Simulation summary

When a boron–nitrogen divacancy (V_{B}–V_{N}) in h-BN (at the experimental lattice parameters, charge state 0) is calculated with r2SCAN (remark: such values missed their lab check, which had only other elements), the initial-state B 1s binding-energy shift from the perfect crystal (one atom 3.7 Å from the defect's centre) is -0.41 eV, the initial-state B 1s binding-energy shift from the perfect crystal (one atom 3.8 Å from the defect's centre) is 0.55 eV and the initial-state B 1s binding-energy shift from the perfect crystal (one atom 3.9 Å from the defect's centre) is 0.59 eV.